Computed values

- adsorbed H2O2 on a bare monoclinic HfO2 (-111) surface, coverage 0.76 per nm², intact: r²SCAN+rVV10 (remark: at best metastable, as a reacted form is lower in r2SCAN+rVV10) E_def(surface) 0.41 eV, adsorbate deformation energy 0.39 eV, interaction energy between the deformed adsorbate and the deformed surface -2.39 eV, adsorption energy contribution from nonlocal vdW correlation -0.22 eV, adsorption-induced change in zero-point energy 0.01 eV, highest harmonic wavenumber of the adsorbate 3345 cm⁻¹
- atom of fluorine adsorbed on the AlN(10-10) slab with a single NH2 bound to each uppermost Al and a single H bound to each uppermost N, coverage 1.08 per nm²: r²SCAN+rVV10 E_def(surface) 3.87 eV, interaction energy between the deformed adsorbate and the deformed surface -6.53 eV, adsorption energy contribution from nonlocal vdW correlation -0.09 eV, adsorption-induced change in zero-point energy 0.06 eV, highest harmonic wavenumber of the adsorbate 642 cm⁻¹
- SiH2Cl2 on the fluorinated β-Ga2O3(010) surface carrying 2.9 terminal and 8.7 bridging F atoms per nm², coverage 0.73 per nm², intact: r²SCAN+rVV10 (remark: the surface is metastable, as it has a lower form; at best metastable, as a reacted form is lower in r2SCAN+rVV10) E_def(surface) 0.68 eV, adsorbate deformation energy 1.10 eV, interaction energy between the deformed adsorbate and the deformed surface -2.68 eV, adsorption energy contribution from nonlocal vdW correlation -0.37 eV, adsorption-induced change in zero-point energy 0.05 eV, highest harmonic wavenumber of the adsorbate 2274 cm⁻¹
- substrate-free MoS2 monolayer with sulfur vacancies on 1/16 of its top-face S sites and adsorbed ClF3, coverage 0.72 per nm², intact: r²SCAN+rVV10 (remark: at best metastable, as a reacted form is lower in r2SCAN+rVV10) E_def(surface) 0.01 eV, adsorbate deformation energy 0.03 eV, interaction energy between the deformed adsorbate and the deformed surface -0.43 eV, adsorption energy contribution from nonlocal vdW correlation -0.19 eV, adsorption-induced change in zero-point energy 0.01 eV, highest harmonic wavenumber of the adsorbate 638 cm⁻¹
- TaCl5 on a-Si3N4 with 4.3 NH2 and 4.3 NH per nm², coverage 0.86 per nm², intact: r²SCAN+rVV10 (remark: one small patch, and a learned potential made the glass; the surface is metastable, as it has a lower form; a bond of the surface opens) E_def(surface) 2.33 eV, adsorbate deformation energy 1.27 eV, interaction energy between the deformed adsorbate and the deformed surface -5.59 eV, adsorption energy contribution from nonlocal vdW correlation -0.60 eV, adsorption-induced change in zero-point energy 0.01 eV, highest harmonic wavenumber of the adsorbate 368 cm⁻¹
- trifluoroacetylacetone (enol) adsorbed on bare TiN(100), coverage 0.86 per nm², intact: r²SCAN+rVV10 (remark: at best metastable, as a reacted form is lower in r2SCAN+rVV10) E_def(surface) 0.97 eV, adsorbate deformation energy 2.55 eV, interaction energy between the deformed adsorbate and the deformed surface -6.42 eV, adsorption energy contribution from nonlocal vdW correlation -0.65 eV
- MoF6 adsorbed on OH-terminated 4H-SiC(0001), with one OH on each top Si atom, coverage 1.02 per nm², intact: r²SCAN+rVV10 (remark: the gap nearly closes, so it's sensitive to the cell and method; an idealized termination) E_def(surface) 0.02 eV, adsorbate deformation energy 0.01 eV, interaction energy between the deformed adsorbate and the deformed surface -0.37 eV, adsorption energy contribution from nonlocal vdW correlation -0.21 eV
- Zr(NMe2)4 adsorbed on Mo(110), with half a layer of O in threefold hollows (2×1), coverage 0.89 per nm², intact: r²SCAN+rVV10 (remark: partly dissociated, with a bond stretched by over 18%) E_def(surface) 0.76 eV, adsorbate deformation energy 2.76 eV, interaction energy between the deformed adsorbate and the deformed surface -6.90 eV, adsorption energy contribution from nonlocal vdW correlation -1.37 eV